DFT results

When a Ga atom (bonded to 4 O; 3.89 Å from the defect) (the lower in shift of 2 such) at an O vacancy holding two H (charge 0; as two H on metals; the missing O was bonded to 4 In; nearest metals In at 1.9 Å, In at 2.2 Å, In at 2.4 Å, In at 2.4 Å and Ga at 3.4 Å) in amorphous In-Ga-Zn oxide (In:Ga:Zn = 3:1:2) is calculated with r2SCAN meta-GGA (remark: not checked against measurements; a learned potential made the glass; with the core hole its sign may differ), the initial-state Ga 1s binding energy relative to the average for gallium in the defect-free film is -0.28 eV and the change in the atom's initial-state Ga 1s binding energy on introducing the defect is -0.36 eV.
We ran r2SCAN meta-GGA on a Ga atom (bonded to 4 O; 3.80 Å from the defect) at an O vacancy holding two H (charge 0; as two H on metals; the missing O was bonded to 1 In and 3 Zn; nearest metals Zn at 1.9 Å, In at 2.0 Å, Zn at 2.1 Å, Zn at 2.9 Å and Zn at 3.1 Å) in low-density amorphous structure of InGaZnO₄ at 4.75 grams per cubic centimetre (remark: not checked against measurements; a learned potential made the glass; with the core hole its sign may differ) and found that its initial-state Ga 1s binding energy relative to the average for gallium in the defect-free film is -0.45 eV and its change in the atom's initial-state Ga 1s binding energy on introducing the defect is -0.08 eV.
When a Ga atom (bonded to 5 O; 3.20 Å from the defect) at interstitial H (charge -1; as a hydroxyl; nearest metals Ga at 2.3 Å, Ga at 2.4 Å, In at 2.6 Å, Ga at 2.8 Å and Ga at 3.0 Å) in amorphous In-Ga oxide (In:Ga = 1:5) is calculated with r2SCAN meta-GGA (remark: not checked against measurements; a learned potential made the glass; metals trap two of the electrons, and in HSE06 such forms are almost never as stable as charge +1; without the cell's charged background, about 0.2 eV higher per unit of positive charge; with the core hole its sign may differ), the initial-state Ga 1s binding energy relative to the average for gallium in the defect-free film is -0.43 eV and the change in the atom's initial-state Ga 1s binding energy on introducing the defect is 0.07 eV.
When a Ga atom (bonded to 4 O; 2.71 Å from the defect) at interstitial H (charge -1; as a hydroxyl; nearest metals Zn at 2.4 Å, In at 2.7 Å, Ga at 2.7 Å, Zn at 2.7 Å and In at 2.8 Å) in amorphous indium gallium zinc oxide with an atomic ratio of In:Ga:Zn = 1:3:2 is calculated with r2SCAN meta-GGA (remark: not checked against measurements; a learned potential made the glass; metals trap two of the electrons, and in HSE06 such forms are almost never as stable as charge +1; includes a lasting rearrangement of the glass; without the cell's charged background, about 0.2 eV higher per unit of positive charge; with the core hole its sign may differ), the initial-state Ga 1s binding energy relative to the average for gallium in the defect-free film is 0.27 eV and the change in the atom's initial-state Ga 1s binding energy on introducing the defect is 0.09 eV.